Calculated properties

r2SCAN ΔSCF on r2SCAN+rVV10 geometries run on clean m-HfO2(-111), Xe atom (bonded to Hf of the surface) of reacted XeF2 (split into Xe (on Hf) and 2 × F (on Hf)), coverage = 0.76/nm2 (remark: not checked against measurements; other products may be lower) finished: ΔE_B(Xe 3d5/2) relative to Xe bound to 2 F in XeF2(g) = -3.80 eV, ΔBE_initial(Xe 3d5/2) vs. Xe bonded to 2 F in XeF2(g) = -2.61 eV, final-state contribution to the Xe 3d5/2 core-level shift relative to Xe bonded to 2 F in gas-phase XeF2 = -1.19 eV
r2SCAN ΔSCF on r2SCAN+rVV10 geometries run on Ru(0001) slab with an ordered (2×2) overlayer of O adatoms in threefold hcp positions (¼ monolayer), Xe atom (bonded to Ru of the surface) of reacted XeF2 (split into Xe (on Ru) and 2 × F (on Ru)), coverage = 0.99/nm2 (remark: not checked against measurements; other products may be lower) finished: xenon 3d5/2 core-electron binding energy shift (ΔCEBE) from Xe bonded to 2 F in gaseous XeF2, after addition of the work function of the surface without adsorbate = -4.45 eV, initial-state Xe 3d5/2 binding energy shift (vs. Xe bound to 2 F in gaseous XeF2, work function of the adsorbate-free surface added) = -2.02 eV, screening contribution to the Xe 3d5/2 binding energy shift with respect to Xe bound to 2 F in gaseous XeF2, with the work function of the adsorbate-free surface added = -2.43 eV
PBEsol ΔSCF on r2SCAN+rVV10 geometries run on bare Si(100), with buckled dimers (p(2×2)), Xe atom (no bond to the surface) of reacted XeF2 (split into Xe (with no bond to the surface) and 2 × F (on Si)), coverage 0.85 per nm² (remark: not checked against measurements; other products may be lower) finished: ΔE_B(Xe 3d5/2) relative to Xe bound to 2 F in XeF2(g) = -4.21 eV
PBEsol ΔSCF on r2SCAN+rVV10 geometries run on TiN(111) with a complete O monolayer at the would-be N positions and 1/3 ML of H bound to O, Xe atom (no bond to the surface) of reacted XeF2 (split into Xe (with no bond to the surface) and 2 × F (on Ti)), coverage = 1.08/nm2 (remark: not checked against measurements; an idealized termination; other products may be lower; the hole is probably overscreened in this small cell) finished: xenon 3d5/2 core-electron binding energy shift (ΔCEBE) from Xe bonded to 2 F in gaseous XeF2, after addition of the work function of the surface without adsorbate = -4.61 eV